Compound; Symmetry; System; Functional; Remark; Result
trigonal La2Ag2SiSn; P3m1; -; PET-OMAD-S (machine-learned potential); -; "elastic constant C44 43.60 GPa; Poisson's ratio (Hill average) 0.295; longitudinal speed of sound in a polycrystal 4.011 km/s; transverse speed of sound in a polycrystal 2.161 km/s; elastic Debye temperature 249.7 K"
tetragonal Hf2Zr2MoWIr2; P-4m2; -; PET-MAD-S 1.6 (machine-learned potential); -; volume 17.8 Å³/atom
SrLa2InN; P2/m; Fe substituting for In, 1 in 6; r2SCAN; -; substitution energy 3.64 eV
orthorhombic Ag7Cu3; Amm2; -; r²SCAN+SOC; doubtful: it includes the strain energy of another functional's geometry; formation energy 0.07 eV/atom
monoclinic Nb6Co2BiSb; Pm; -; PET-OMat-S (machine-learned potential); -; bulk modulus 136 GPa
rhombohedral Zr2TaMoC4; R3m; (11-20) surface plane, 4.8 Å thick; r2SCAN; -; "mean distance to the nearest neighbour 2.110 Å; distance between the film's outermost nuclei 3.229 Å; shortest distance between two atoms 1.973 Å"
RhNbO4; P2/c; (010) surface, 17.1 Å film; LDA; doubtful: it includes the strain energy of another functional's geometry; surface energy 1.86 J/m2
rhombohedral Sr2RhZn; R3m; (11-20) surface plane, 8.6 Å thick; BLYP; doubtful: it includes the strain energy of another functional's geometry; surface energy 0.62 J/m2